Formula & Space group & Case & Functional & Remark & Result \\
\hline
monoclinic Sc10Sb3As5Se2 & Pm & - & PET-OMAD-S (machine-learned potential) & - & bulk modulus 80 GPa \\
HfTi4N & P-1 & neutral Ti vacancy (13-fold site), 36-atom cell & r²SCAN & - & mean outward shift of the defect site's first shell of neighbours 0.073 Å; largest shift of a host atom 0.116 Å \\
BeP2 & P21/c & (001) surface, 10.3 Å film & HSE12s & - & electron affinity 4.8 eV \\
hexagonal Mn-Fe-Co-Ni compound MnFeCo6Ni6 & P-6 & - & r²SCAN & - & magnetic moment 1.5 μB per atom \\
tetragonal Fe-Pd-Ni compound Fe2Pd9Ni & P4/mmm & neutral missing iron atom, 48-atom supercell, elemental reference states & r²SCAN & - & formation energy 1.7 eV \\
NiAs-type nickel polonide & - & - & GGA-PBEsol & - & lowest optical phonon at the zone centre (negative if imaginary) 88.26 cm⁻¹ \\
triclinic titanium niobium arsenide TiNb2As & P1 & neutral missing titanium atom, 32-atom supercell & optB88-vdW & - & density of states within about 0.4 eV of the Fermi level 0.871 states/eV per atom \\
hexagonal magnesium cadmium zinc oxide MgCdZnO3 & P6_3mc & neutral missing zinc atom, 48-atom supercell & PBEsol+SOC & doubtful: the moment doesn't fit the electron count, so bands are partly filled on this k-mesh & net spin moment of the cell 1.672 μB; largest spin moment on one atom 0.378 μB; largest orbital moment on one atom, in size 0.007 μB \\